Relaxed structures from a DFT study of the gas-phase ligand exchange Pt(CH3)2(cod) + AlH(CH3)2 → PtH(CH3)(cod) + Al(CH3)3; cod: 1,5-cyclooctadiene

They can include metastable forms and fragments. Learned potentials proposed many of the starting structures.

The products' complex (1 Al, 12 C, 25 H and 1 Pt atoms, singlet), relaxed in ωB97X-D3(BJ):
39
pbc="F F F"
Pt -0.231 0.682 -0.372
C 2.246 -0.112 1.603
H 3.14 -0.585 2.053
H 2.204 0.923 1.979
H 1.375 -0.65 2.011
C 0.623 2.501 0.06
H 0.211 3.237 -0.653
H 0.363 2.827 1.081
H 1.715 2.524 -0.04
C -2.131 1.421 0.505
H -1.971 2.5 0.586
C -1.525 0.618 1.457
H -0.889 1.116 2.195
C -1.935 -0.809 1.784
H -1.763 -0.976 2.857
H -3.019 -0.913 1.633
C -1.166 -1.885 0.991
H -1.742 -2.828 0.985
H -0.221 -2.107 1.506
C -0.818 -1.495 -0.427
H 0.064 -1.989 -0.84
C -1.637 -0.815 -1.308
H -1.333 -0.797 -2.359
C -3.077 -0.421 -1.015
H -3.655 -0.49 -1.949
H -3.523 -1.159 -0.332
C -3.228 1.004 -0.451
H -4.211 1.116 0.041
H -3.219 1.723 -1.285
Al 2.448 -0.204 -0.368
C 3.736 1.029 -1.213
H 3.749 2.052 -0.801
H 4.756 0.622 -1.082
H 3.573 1.116 -2.302
C 2.5 -2.03 -1.143
H 2.047 -2.097 -2.149
H 2.038 -2.812 -0.515
H 3.56 -2.319 -1.267
H 0.946 0.481 -1.455

The reactants' complex (1 Al, 12 C, 25 H and 1 Pt atoms, singlet), relaxed in ωB97X-D3(BJ):
39
pbc="F F F"
Pt 0.065 -0.647 0.485
C -0.169 -2.532 -0.287
H 0.74 -2.986 -0.7
H -0.493 -3.15 0.571
H -0.96 -2.573 -1.054
C 2.069 -1.045 0.633
H 2.652 -0.161 0.937
H 2.542 -1.479 -0.259
H 2.144 -1.805 1.431
C -2.107 -0.656 1.096
H -2.386 -1.708 0.985
C -2.049 0.099 -0.055
H -2.232 -0.416 -1
C -2.074 1.617 -0.113
H -2.566 1.908 -1.052
H -2.714 1.994 0.698
C -0.688 2.29 -0.075
H -0.789 3.337 0.266
H -0.29 2.333 -1.098
C 0.345 1.591 0.777
H 1.381 1.738 0.464
C 0.124 1.028 2.016
H 1.004 0.75 2.606
C -1.2 1.083 2.761
H -1.73 2.008 2.494
H -0.991 1.157 3.839
C -2.097 -0.145 2.522
H -3.132 0.075 2.842
H -1.752 -0.972 3.163
Al 0.944 -0.241 -2.048
C 1.598 -1.856 -2.965
H 0.827 -2.628 -3.118
H 2.464 -2.338 -2.48
H 1.939 -1.541 -3.969
C 2.303 1.194 -1.939
H 2.73 1.29 -2.955
H 3.147 0.953 -1.273
H 1.932 2.196 -1.666
H -0.533 0.24 -2.481

An intermediate (1 Al, 12 C, 25 H and 1 Pt atoms, singlet), relaxed in ωB97X-D3(BJ):
39
pbc="F F F"
Pt -0.102 0.491 0.304
C -1.02 2.275 0.777
H -2.051 2.066 1.1
H -1.055 2.952 -0.085
H -0.491 2.783 1.597
C -2.039 0.065 -1.002
H -2.32 -0.6 -0.175
H -2.77 0.886 -1.021
H -2.199 -0.561 -1.904
C 1.559 -1.035 -0.14
H 1.835 -0.849 -1.18
C 0.404 -1.756 0.085
H -0.168 -2.056 -0.797
C 0.086 -2.482 1.384
H -0.442 -3.415 1.136
H 1.03 -2.79 1.857
C -0.767 -1.654 2.358
H -0.623 -2.014 3.394
H -1.832 -1.813 2.126
C -0.505 -0.161 2.264
H -1.289 0.449 2.727
C 0.803 0.439 2.204
H 0.881 1.451 2.612
C 2.1 -0.367 2.272
H 2.864 0.228 2.794
H 1.945 -1.261 2.896
C 2.637 -0.747 0.884
H 3.32 -1.614 0.947
H 3.234 0.091 0.493
Al -0.479 0.9 -2.157
C -1.168 2.544 -2.975
H -1.57 3.279 -2.259
H -0.387 3.053 -3.567
H -1.984 2.299 -3.679
C 0.328 -0.417 -3.381
H 0.414 -1.44 -2.976
H -0.271 -0.491 -4.306
H 1.341 -0.108 -3.695
H 0.751 1.379 -0.911
